DFT results

We ran HSE06 ΔSCF on r²SCAN+rVV10 geometries on an N atom (in C7H12HfNS; bonded to 2 C and Hf) of the adsorbed product of the step O-Hf(C5H5)(NMe2)2* + H2S → O-Hf(C5H5)(NMe2)(SH)* + HNMe2 (earlier: HfCp(NMe2)3 binds at O-H and loses NMe2 as HNMe2) on hydroxylated α-cristobalite SiO2(101) (single silanols, 4.9 OH/nm²) (surface coverage 0.61 nm⁻²) (remark: not checked against measurements; the product may have lower forms) and found that its core-level N 1s binding-energy shift relative to N bonded to 2 C and Hf in gaseous HfCp(NMe2)3, a mean over 3 such atoms is 0.59 eV.